DFT results

HSE predicts that monoclinic CuZrF₆(001) (C2/m) (12.4 Å slab) (remark: doubtful) has an electron affinity (EA) of 5.84 eV.
r2SCAN+SOC gives a neutral Rh monovacancy (14-fold site) in rhombohedral YRh₄Ga₂Al (R3̄m) (32-site supercell) an electronic DOS in a window of about ±0.4 eV centered on the Fermi energy of 0.332 states/eV per atom.
PET-OMat-S (machine-learned potential) predicts that substitutional Au on the Ni site in orthorhombic La₄Pt₃Ni (Pmm2) (on 1 of 4 sublattice sites) has a ΔE_sub of -1.08 eV.
GGA-PBEsol gives cubic Ti₂WAl(110) (Fm3̄m) (8.9 Å slab) (remark: doubtful: the average over energy may be far from the value at the Fermi level itself, and can even change the other way) an electronic DOS in a window of about ±0.2 eV centered on the Fermi energy of 1.009 states/eV per atom.
HSE gives a neutral Pd monovacancy (site 3 of 4) in triclinic Zr₃Pd₄Sb₄ (P1) (33-site supercell) an electronic DOS in a window of about ±0.4 eV centered on the Fermi energy of 0.235 states/eV per atom.
optPBE-vdW predicts that In substituting for Ge (site 1 of 6) in Ge3Si (R3m) (1 in 24) (remark: doubtful) has a cell spin magnetic moment of 0.393 μ_B and a largest single-site spin moment (m_max) of 0.039 μ_B.
GGA-PBEsol gives Sn substituting for V (12-fold site) in LaVOSe2 (C2/m) (1 in 6) a ΔE_sub of 1.55 eV.
r²SCAN gives the (110) surface of ScAg2Zn (P4mm) (4.7 Å film) a surface energy σ of 1.03 J m-2.